DFT results

rhombohedral CsCdN3O6 (R3, No. 146) by LDA (remark: doubtful) → mean electron mass 7.39 m_e
triclinic C6H7FO3 (P1, No. 1), at a pressure of 1 GPa by rVV10 → mean electron mass 2.23 m_e
tetragonal SO3 (sulfur trioxide) (P-421c, No. 114) by PBEsol+D3 → mean electron mass 1.25 m_e
In3AlO6 (R3), at 9 GPa by r2SCAN → mean electron mass 0.25 m_e
tetragonal HfZrSiO6 (I4mm, No. 107), lattice fixed to that of HfZrTiO6 by r2SCAN+rVV10 → mean electron mass 0.28 m_e
rhombohedral Rb2K2CdBi2 (R-3m, No. 166), +2% (10-10) biaxial strain, out-of-plane dimension fixed by r2SCAN → mean electron mass 0.20 m_e
monoclinic Ba3Sc2Bi4 (C2/m, No. 12), +1.5% isotropic strain within the (100) plane by PBEsol (remark: doubtful: the gap is so narrow that the bands may be inverted) → mean electron mass 0.68 m_e
trigonal CsKTeSe (P3m1, No. 156) by PBEsol → mean electron mass 0.29 m_e